Computed values

Zn2FeAl3O8 (space group R-3m)
functional: GW (G0W0@r²SCAN)
computed minimum vertical gap between the valence and conduction bands: 3.97 eV
computed band-gap energy (incl. SOC): 3.95 eV
Z_VBM: 0.72
quasiparticle residue at the bottom of the conduction band: 0.68

KBaSiO3(OH) (space group P21)
functional: r²SCAN
EFG Vzz (K): 1.77 ×10²¹ V/m²
(Vxx − Vyy)/Vzz at the K site: 0.68
K quadrupolar coupling constant CQ (absolute value): 2.58 MHz
highest nuclear quadrupole resonance frequency of potassium: 1.39 MHz
EFG Vzz (Ba): -12.0 ×10²¹ V/m²
(Vxx − Vyy)/Vzz at the Ba site: 0.36

NpGe2F8 (space group C2/m)
functional: r²SCAN+rVV10
electron effective mass at 27° from the normal to the ab plane: 18 m₀
electron effective mass along b: 41 m₀
me* at 9° from [10−1]: 50 m₀

Rb2AgRuBr6 (space group C2/m)
functional: HSE06
computed band gap: 1.83 eV